Calculations on wurtzite BeO with 16.7% Zn on the cation sublattice (cell and ions relaxed to zero stress, one Be₄₀Zn₈O₄₈ SQS cell, single ferroelectric domain) with LDA (remark: not checked against measurements) yield a piezoelectric constant e33 of 0.61 C/m², a piezoelectric constant e31 of -0.35 C/m², a piezoelectric constant e15 of -0.19 C/m² and a piezoelectric constant e31,f of a clamped film of -0.52 C/m².
Calculations on polar orthorhombic (Pca21) Hf0.5Zr0.5O2 with Gd on 6.25% of the cation sites and compensating vacancies on 1.56% of the O sites ((111) film at +3% biaxial strain, one quasi-random Hf15Zr15Gd2O63 cell, single domain, axis 1 the long one and 3 along the polarization as counted from fluorite) with r2SCAN+rVV10 (remark: not checked against measurements) yield a piezoelectric constant e33 of -2.12 C/m², a piezoelectric constant e31 of -3.57 C/m², a piezoelectric constant e32 of -2.85 C/m², a piezoelectric constant e15 of -0.48 C/m² and a piezoelectric constant e24 of 0.73 C/m².
With r2SCAN+rVV10, we obtain for wurtzite GaN with 4.17% B on the cation sublattice ((0001) monodomain film, in-plane biaxial strain +3%, a single quasi-random Ga₄₆B₂N₄₈ configuration) (remark: not checked against measurements) a piezoelectric constant e33 of 1.13 C/m², a piezoelectric constant e31 of -0.14 C/m², a piezoelectric constant e15 of -0.09 C/m² and a piezoelectric constant e31,f of a clamped film of -0.42 C/m².
Calculations on polar orthorhombic (Pca21) ZrO2 with Al on 3.12% of the cation sites, Ga on 3.12% of the cation sites and compensating vacancies on 1.56% of the O sites (stress-free, one quasi-random Zr30AlGaO63 cell, single domain, axis 1 the long one and 3 along the polarization as counted from fluorite) with LDA (remark: not checked against measurements; functionals disagree widely) yield a piezoelectric constant e33 of -1.79 C/m².
With LDA, we obtain for ZrO₂ (polar orthorhombic, Pca2_1) co-doped with La on 3.12% and Gd on 3.12% of cation sites, with charge-compensating vacancies on 1.56% of the O sublattice (cell and ions relaxed to zero stress, single Zr₃₀LaGdO₆₃ SQS cell, single-domain state, 1 along the long axis, 3 along P measured from the fluorite phase) (remark: not checked against measurements) a piezoelectric constant e33 of -1.89 C/m², a piezoelectric constant e31 of -1.03 C/m², a piezoelectric constant e32 of -1.85 C/m², a piezoelectric constant e15 of -0.13 C/m² and a piezoelectric constant e24 of 0.74 C/m².
Calculations on wurtzite AlN with Sc on 16.7% of the cation sites ((0001) film at -2% biaxial strain, one quasi-random Al40Sc8N48 cell, single domain) with PBEsol (remark: not checked against measurements) yield a piezoelectric constant e33 of 1.51 C/m², a piezoelectric constant e31 of -0.77 C/m², a piezoelectric constant e15 of -0.45 C/m² and a piezoelectric constant e31,f of a clamped film of -1.38 C/m².
Calculations on ZrO₂ (Pca2₁) ((101) film with εxx = εyy = -2% in the film plane, monodomain, index 1 for the long axis, index 3 for the polarization direction relative to fluorite) with r2SCAN (remark: not checked against measurements) yield a piezoelectric constant e33 of -1.81 C/m², a piezoelectric constant e31 of -1.74 C/m², a piezoelectric constant e32 of -2.35 C/m², a piezoelectric constant e15 of -0.29 C/m² and a piezoelectric constant e24 of 0.71 C/m².
With HSE06, we obtain for polar orthorhombic (Pca21) HfO2 with Bi on 6.25% of the cation sites and compensating vacancies on 1.56% of the O sites (stress-free, one quasi-random Hf30Bi2O63 cell, single domain, axis 1 the long one and 3 along the polarization as counted from fluorite) (remark: not checked against measurements) a piezoelectric constant e33 of -1.27 C/m², a piezoelectric constant e31 of -2.08 C/m², a piezoelectric constant e32 of -1.51 C/m², a piezoelectric constant e15 of -0.40 C/m² and a piezoelectric constant e24 of 0.47 C/m².
Calculations on wurtzite-type AlN with magnesium substituted on 16.7% and zirconium on 16.7% of the cation sites ((0001) monodomain film, in-plane biaxial strain +2%, a single quasi-random Al₃₂Mg₈Zr₈N₄₈ configuration) with LDA (remark: not checked against measurements) yield a piezoelectric constant e33 of 3.38 C/m², a piezoelectric constant e31 of -0.73 C/m², a piezoelectric constant e15 of -0.20 C/m² and a piezoelectric constant e31,f of a clamped film of -3.31 C/m².
With r2SCAN+rVV10, we obtain for polar orthorhombic (Pca21) HfO2 with Er on 6.25% of the cation sites and compensating vacancies on 1.56% of the O sites ((001) film at 0% biaxial strain, one quasi-random Hf30Er2O63 cell, single domain, axis 1 the long one and 3 along the polarization as counted from fluorite) (remark: not checked against measurements) a piezoelectric constant e33 of -1.33 C/m², a piezoelectric constant e31 of -1.33 C/m², a piezoelectric constant e32 of -1.38 C/m², a piezoelectric constant e15 of -0.19 C/m² and a piezoelectric constant e24 of 0.61 C/m².
Calculations on polar Pca2₁ ZrO₂ with cation-site fractions of 3.12% Sc and 3.12% Ta (cell and ions relaxed to zero stress, single Zr₃₀ScTaO₆₄ SQS cell, single-domain state, 1 along the long axis, 3 along P measured from the fluorite phase) with r2SCAN+rVV10 (remark: not checked against measurements) yield a piezoelectric constant e33 of -1.65 C/m², a piezoelectric constant e31 of -1.76 C/m², a piezoelectric constant e32 of -1.90 C/m², a piezoelectric constant e15 of -0.27 C/m² and a piezoelectric constant e24 of 0.73 C/m².
Calculations on polar orthorhombic HfO₂ (space group 29) with cation-site Gd at 6.25% and compensating O vacancies on 1.56% of the O sublattice (ε_biax = +2%, (001) film, one Hf₃₀Gd₂O₆₃ SQS, monodomain, axes: 1 long, 3 along P (P = 0 in fluorite)) with PBEsol (remark: not checked against measurements) yield a piezoelectric constant e33 of -1.96 C/m², a piezoelectric constant e31 of -2.77 C/m², a piezoelectric constant e32 of -1.76 C/m², a piezoelectric constant e15 of -0.57 C/m² and a piezoelectric constant e24 of 0.43 C/m².
Calculations on polar orthorhombic ZrO₂ (space group 29) with cation-site In at 6.25% and compensating O vacancies on 1.56% of the O sublattice (ε_biax = +2%, (111) film, one Zr₃₀In₂O₆₃ SQS, monodomain, axes: 1 long, 3 along P (P = 0 in fluorite)) with r2SCAN+rVV10 (remark: not checked against measurements) yield a piezoelectric constant e33 of -1.41 C/m², a piezoelectric constant e31 of -2.29 C/m², a piezoelectric constant e32 of -1.98 C/m², a piezoelectric constant e15 of -0.29 C/m² and a piezoelectric constant e24 of 0.70 C/m².
With r2SCAN+rVV10, we obtain for wurtzite Al₀.₈₃Sc₀.₁₇N with 12.5% Y on the cation sublattice (cell and ions relaxed to zero stress, one Al₃₄Sc₈Y₆N₄₈ SQS cell, single ferroelectric domain) (remark: not checked against measurements) a piezoelectric constant e33 of 2.27 C/m², a piezoelectric constant e31 of -0.74 C/m², a piezoelectric constant e15 of -0.31 C/m² and a piezoelectric constant e31,f of a clamped film of -2.00 C/m².
With LDA, we obtain for polar orthorhombic Hf₀.₅Zr₀.₅O₂ (space group 29) with cation-site La at 12.5% and compensating O vacancies on 3.12% of the O sublattice (ε_biax = +2%, (111) film, one Hf₁₄Zr₁₄La₄O₆₂ SQS, monodomain, axes: 1 long, 3 along P (P = 0 in fluorite)) (remark: not checked against measurements; the polar phase is strongly distorted) a piezoelectric constant e33 of -0.37 C/m², a piezoelectric constant e31 of -1.07 C/m², a piezoelectric constant e32 of -1.17 C/m², a piezoelectric constant e15 of -0.07 C/m² and a piezoelectric constant e24 of 0.77 C/m².
Calculations on wurtzite AlN with Zn on 16.7% of the cation sites and Zr on 16.7% of the cation sites ((0001) film at 0% biaxial strain, one quasi-random Al32Zn8Zr8N48 cell, single domain) with r2SCAN (remark: not checked against measurements) yield a piezoelectric constant e33 of 2.01 C/m², a piezoelectric constant e31 of -0.65 C/m², a piezoelectric constant e15 of -0.30 C/m² and a piezoelectric constant e31,f of a clamped film of -1.56 C/m².
Calculations on polar orthorhombic (Pca21) Hf0.5Zr0.5O2 with Sc on 6.25% of the cation sites and compensating vacancies on 1.56% of the O sites ((111) film at +1% biaxial strain, one quasi-random Hf15Zr15Sc2O63 cell, single domain, axis 1 the long one and 3 along the polarization as counted from fluorite) with r2SCAN (remark: not checked against measurements) yield a piezoelectric constant e33 of -1.08 C/m², a piezoelectric constant e31 of -1.99 C/m², a piezoelectric constant e32 of -1.58 C/m², a piezoelectric constant e15 of -0.31 C/m² and a piezoelectric constant e24 of 0.67 C/m².
Calculations on polar orthorhombic (Pca21) HfO2 with Fe on 12.5% of the cation sites and compensating vacancies on 3.12% of the O sites (stress-free, one quasi-random Hf28Fe4O62 cell, single domain, axis 1 the long one and 3 along the polarization as counted from fluorite) with HSE06 (remark: not checked against measurements) yield a piezoelectric constant e33 of -1.34 C/m², a piezoelectric constant e31 of -1.85 C/m², a piezoelectric constant e32 of -1.35 C/m², a piezoelectric constant e15 of -0.23 C/m² and a piezoelectric constant e24 of 0.35 C/m².
With HSE06, we obtain for wurtzite-type AlN with zinc substituted on 12.5% and silicon on 12.5% of the cation sites (cell and ions relaxed to zero stress, one Al₃₆Zn₆Si₆N₄₈ SQS cell, single ferroelectric domain) (remark: not checked against measurements) a piezoelectric constant e33 of 1.29 C/m², a piezoelectric constant e31 of -0.55 C/m², a piezoelectric constant e15 of -0.32 C/m² and a piezoelectric constant e31,f of a clamped film of -0.92 C/m².
With PBEsol, we obtain for wurtzite AlN with Si on 6.25% of the cation sites and compensating vacancies on 2.08% of the cation sites ((0001) film at +2% biaxial strain, one quasi-random Al44Si3N48 cell, single domain) (remark: not checked against measurements) a piezoelectric constant e33 of 2.02 C/m², a piezoelectric constant e31 of -0.52 C/m², a piezoelectric constant e15 of -0.22 C/m² and a piezoelectric constant e31,f of a clamped film of -1.24 C/m².
With LDA, we obtain for wurtzite ZnO with 25% Cd on the cation sublattice ((0001) monodomain film, in-plane biaxial strain +2%, a single quasi-random Zn₃₆Cd₁₂O₄₈ configuration) (remark: not checked against measurements; the gap is narrow, which makes responses unsure) a piezoelectric constant e33 of 1.76 C/m², a piezoelectric constant e31 of -0.54 C/m², a piezoelectric constant e15 of -0.47 C/m² and a piezoelectric constant e31,f of a clamped film of -1.75 C/m².
With PBEsol, we obtain for ZrO₂ (polar orthorhombic, Pca2_1) co-doped with Gd on 6.25% and Ti on 3.12% of cation sites, with charge-compensating vacancies on 1.56% of the O sublattice (cell and ions relaxed to zero stress, single Zr₂₉Gd₂TiO₆₃ SQS cell, single-domain state, 1 along the long axis, 3 along P measured from the fluorite phase) (remark: not checked against measurements) a piezoelectric constant e33 of -1.37 C/m², a piezoelectric constant e31 of -1.47 C/m², a piezoelectric constant e32 of -1.67 C/m², a piezoelectric constant e15 of -0.17 C/m² and a piezoelectric constant e24 of 0.82 C/m².
With LDA, we obtain for O-deficient orthorhombic Pca2_1 Hf₀.₇₅Zr₀.₂₅O₂ with uncompensated vacancies on 4.69% of the O sites (cell and ions relaxed to zero stress, single Hf₂₄Zr₈O₆₁ SQS cell, single-domain state, 1 along the long axis, 3 along P measured from the fluorite phase) (remark: not checked against measurements) a piezoelectric constant e33 of -1.88 C/m², a piezoelectric constant e31 of -0.97 C/m², a piezoelectric constant e32 of -1.36 C/m², a piezoelectric constant e15 of -0.11 C/m² and a piezoelectric constant e24 of 0.71 C/m².
With HSE06, we obtain for Mg-doped wurtzite ZnO (50% of cations replaced), dopants in full columns along [0001] (unstrained single-domain Zn₂₄Mg₂₄O₄₈ supercell) (remark: not checked against measurements) a piezoelectric constant e33 of 1.38 C/m², a piezoelectric constant e31 of -0.59 C/m², a piezoelectric constant e15 of -0.42 C/m² and a piezoelectric constant e31,f of a clamped film of -1.31 C/m².